DFT results

According to r2SCAN+rVV10, bis(tert-butylimido)bis(dimethylamido)molybdenum adsorbed on a full inhibitor layer of ethanol (bound by EtOH + OH* → C2H5O* + H2O; 5.4 per nm²), less one molecule per cell, on amorphous Al2O3 with 7.2 OH per nm² (1.11 nm² cell) (remark: crowded by its periodic images; one patch of a glass that a learned potential made; the slab has a lower form) has a minimum interatomic distance between H of the adsorbed molecule and Al of the substrate surface of 2.65 Å, a h(Mo) of the precursor above the uppermost heavy atom of the unperturbed layer of 1.8 Å and a Bader charge of the adsorbate of 0.01 e.